Simulation summary

HSE12s run on (112̄0)-oriented SrHSBr surface in P6₃mc, 4.7 Å film finished: computed smallest direct gap = 4.821 eV
MS0 run on Ba₂AuSb, (110) surface slab, about 12 Å thick (on the ordered crystal's own axes) finished: computed smallest direct gap = 0.700 eV